When Mn substituting for Si at the coincidence interface of Si-terminated CoSi2(111) with Ru(0001) (substituting for Si 2.5 Å from the interface plane, one solute atom per 0.86 nm², matched at 7:13 surface cells, rotated by 5.2°, Ru strained by 2% and 2%) is calculated with r²SCAN (remark: not checked against measurements; an idealized interface, with no sites tried inside the Ru), the segregation energy relative to a substitutional site in bulk CoSi₂ (negative = favorable segregation) is -0.11 eV.
When Mn substituting for Co at the coincidence interface of Si-terminated CoSi2(111) with N-terminated WC-type TaN(0001) (one solute atom per 0.86 nm², matched at 7:12 surface cells, rotated by 10.9°, TaN strained by -2.2% and -2.2%) is calculated with r²SCAN (remark: not checked against measurements; an idealized interface, with no sites tried inside the TaN; a lower structure may exist; the clean interface may be only metastable; the solute relaxes over 1 Å off that site), the segregation energy at the most stable site, relative to a substitutional site in bulk CoSi₂ (negative = favorable segregation) is -1.20 eV.
When Ti substituting for Si at the coincidence interface of Si-terminated CoSi2(111) with Ti(0001) (solute replacing Si at its most open site, area per solute 0.86 nm², 7:12 surface unit-cell matching, misorientation 10.9°, Ti ε = -2.2% / -2.2%) is calculated with r²SCAN (remark: not checked against measurements; an idealized interface, with no sites tried inside the Ti; the partner has distorted; the host has moments that may be an artifact; the interface was relaxed in a higher electronic state), the segregation energy relative to a substitutional site in bulk CoSi₂ (negative = favorable segregation) is -0.45 eV.
We ran r²SCAN on Ta-for-Si substitution at the β-Si₃N₄(0001)/Si-terminated CoSi₂(111) CSL interface (one impurity atom per 0.49 nm², near-coincidence match of 4:1 surface cells, in-plane rotation 0°, misfit accommodated by straining Si₃N₄ -1.2% and -1.2%) (remark: not checked against measurements; an idealized interface, with no sites tried inside the Si3N4; depends on the coverage, as the cell is narrow) and found that its segregation energy at the most stable site, relative to a substitutional site in bulk CoSi₂ (negative = favorable segregation) is -0.20 eV.
When Cl substituting for Co at the Σ3 (112)[11̄0] symmetric tilt boundary in fluorite CoSi₂ (solute at the Co site with the most free volume, 1 atom per 1.04 nm²) is calculated with r²SCAN (remark: not checked against measurements), the segregation energy relative to a substitutional site in bulk CoSi₂ (negative = favorable segregation) is -0.07 eV.
When P substituting for Si at the coincidence interface of Si-terminated CoSi2(111) with N-terminated wurtzite AlN(000-1) (substituting for Si 2.3 Å from the interface plane, one solute atom per 1.10 nm², matched at 9:13 surface cells, rotated by 13.9°, AlN strained by 0.7% and 0.7%) is calculated with r²SCAN (remark: not checked against measurements; an idealized interface, with no sites tried inside the AlN), the segregation energy relative to a substitutional site in bulk CoSi₂ (negative = favorable segregation) is 0.06 eV.
When S substituting for Co at the coincidence interface of Si-terminated CoSi2(111) with bcc Ta(110) (solute replacing Co at its most open site, area per solute 1.22 nm², 5:8 surface unit-cell matching, misorientation 24.7°, Ta ε = 0.5% / -1.5%) is calculated with r²SCAN (remark: not checked against measurements; an idealized interface, with no sites tried inside the Ta; the solute relaxes over 1 Å off that site), the segregation energy relative to a substitutional site in bulk CoSi₂ (negative = favorable segregation) is -0.19 eV.